DFT results

formula  space group  method  hole effective mass (harmonic mean over directions) [mₑ]
NaSbHf2O6  I-42m  GGA-PBEsol  1.666